{"formula": "zinc-blende Si0.5Ge0.5", "case": "Cu dopant on a Si site (Cu_{Si}), an ordered alloy, charge -2, spin 1/2, about Cs symmetry, nucleus: Ge with 1 Cu at 2.36 Å and 3 Si at 2.38 to 2.41 Å, with the most spin", "xc": "PBEsol on HSE06 geometries", "remark": "the isotropic part lacks core polarization", "a_iso(⁷³Ge) [MHz]": -65.7, "⁷³Ge dipolar hyperfine constant T (A∥ = a_iso + 2T) [MHz]": -7.35}